[GGA-PBEsol] rutile (TiO2), +3% [100]/[001] shear strain: energy relative to the unstrained cell = 3.461 meV/atom, shear stress = 3.573 GPa
[SevenNet-l3i5 (machine-learned potential)] CoPt3Si4 (Pm, No. 6), +4.5% [010]/[001] shear strain: energy relative to the unstrained cell = 4.226 meV/atom, shear stress = 2.277 GPa
[GGA-PBEsol] GaN, +2.4% equibiaxial strain in (11-20), other strain components zero: energy relative to the unstrained cell = 17.72 meV/atom, mean in-plane stress, positive in tension = 9.902 GPa
[GGA-PBE] WReO6 (P4/mmm, No. 123), -3% isotropic strain within the (110) plane (remark: doubtful): energy relative to the unstrained cell = 37.08 meV/atom
[MACE-MPA-0 (machine-learned potential)] WMoZn12 (R-3m), -3% biaxial strain in the (0001) plane: energy relative to the unstrained cell = 26.62 meV/atom, mean in-plane stress, positive in tension = -9.248 GPa
[PET-MAD-S 1.6 (machine-learned potential)] Al2PBi (R-3m, No. 166), +1.2% isotropic strain within the (0001) plane: energy relative to the unstrained cell = 2.838 meV/atom, mean in-plane stress, positive in tension = 1.806 GPa
[PET-OMat-S (machine-learned potential)] FeB-type TiSi, +3.6% equibiaxial strain in (001), other strain components zero: energy relative to the unstrained cell = 38.29 meV/atom, mean in-plane stress, positive in tension = 10.50 GPa
[GFN1-xTB (tight binding)] Si2GeN4 (P1, No. 1), ε_[010] = +0.5%, uniaxial: energy relative to the unstrained cell = 0.187 meV/atom, uniaxial stress, positive in tension = 1.004 GPa
[PET-OMAD-S (machine-learned potential)] LaTiSi2 (Pmn21, No. 31), -0.5% isotropic strain within the (001) plane: energy relative to the unstrained cell = 0.621 meV/atom, mean in-plane stress, positive in tension = -1.056 GPa
[PET-OMat-S (machine-learned potential)] NaLiSb2F12 (R-3m, No. 166), +1.6% equibiaxial strain in (10-10), other strain components zero: energy relative to the unstrained cell = 1.513 meV/atom, mean in-plane stress, positive in tension = 0.833 GPa
[PET-OMAD-S (machine-learned potential)] TaWC2 (P4/mmm, No. 123), +0.75% isotropic strain within the (001) plane: energy relative to the unstrained cell = 2.692 meV/atom, mean in-plane stress, positive in tension = 5.343 GPa
[PBE+D3(BJ)] NaAgSe (P4/nmm, No. 129), -0.75% isotropic strain within the (001) plane: energy relative to the unstrained cell = 0.568 meV/atom, mean in-plane stress, positive in tension = -0.559 GPa